Within DFT-r2SCAN, a ThY3N4(100) slab (space group Pm-3m, No. 221) is found to have a surface energy of 1.1 J/m2.
BaMgPt2O6 (space group C2/m) was studied in DFT-r2SCAN, where its net magnetic moment μ equals 0.0 Bohr magnetons per atom.